DFT-r2SCAN predicts that In on the Au site (InAu) in L12 AuCu₃ (substitution level 1/8) has a D(E) averaged from about 0.4 eV below to about 0.4 eV above E_F of 0.297 states/eV per atom.
DFT-r2SCAN gives Sb on the Bi site (SbBi) in a sheet of BiPd₅Se₂ (substitution level 1/4) a D(E) averaged from about 0.4 eV below to about 0.4 eV above E_F of 0.521 states/eV per atom.